Simulation summary

Within PET-OMat-S (machine-learned potential), CsYAg8 (space group No. 12) is found to have a formation energy of 0.03 eV/atom.